Simulation summary

* Ni₃Pt₄Cu intermetallic (P4/mmm): optB88-vdW (remark: doubtful: it includes the strain energy of another functional's geometry) formation energy from the elements -0.1 eV per atom
* Ti₃Co₅ intermetallic (Cmmm): PBEsol formation energy from the elements -0.4 eV per atom
* Fe₃MnNi₁₂ intermetallic (P4/mmm): PET-OMat-S (machine-learned potential) formation energy from the elements -0.1 eV per atom
* Ag8Ni (I4/mmm): LDA formation energy from the elements 0.1 eV per atom
* rubidium tantalum chloride (RbTaCl₆) (R3̄m): PET-MAD-S 1.6 (machine-learned potential) formation energy from the elements -1.8 eV per atom [experimental value: RbTaCl6 (phase not stated): formation enthalpy = -1363.9 kJ/mol (single crystal, 298 K)]
* S2 Se4 Sn1 V2 (C2/m): rVV10 formation energy from the elements -0.5 eV per atom
* niobium cobalt germanide (NbCo₄Ge₆) (I4̄2m): r²SCAN formation energy from the elements -0.1 eV per atom
* iron aluminum silicide (Fe₆AlSi) (R3̄m): LDA (remark: doubtful: it includes the strain energy of another functional's geometry) formation energy from the elements -0.3 eV per atom
* S3 Sb4 (R3̄m): rev-vdW-DF2 formation energy from the elements -0.2 eV per atom
* InZrSc₅Sn intermetallic (Amm2): HSE06 formation energy from the elements -0.4 eV per atom
* Mg₅Zn intermetallic (Pmma): MACE-MPA-0 (machine-learned potential) formation energy from the elements 0.0 eV per atom
* Pb6SiO8 (F-43m): HSE06 formation energy from the elements -1.5 eV per atom
* As3 Ga4 Sb1 (P4̄m2): PBEsol formation energy from the elements -0.2 eV per atom
* CaMgZn₂Al₂ intermetallic (P3̄m1): LDA (remark: doubtful: it includes the strain energy of another functional's geometry) formation energy from the elements -0.2 eV per atom
* Ti6Co5Fe (Immm): MACE-MPA-0 (machine-learned potential) formation energy from the elements -0.4 eV per atom
* titanium tungsten nitride (TiWN) (P4/nmm): AM05 (remark: doubtful: it includes the strain energy of another functional's geometry) formation energy from the elements -1.2 eV per atom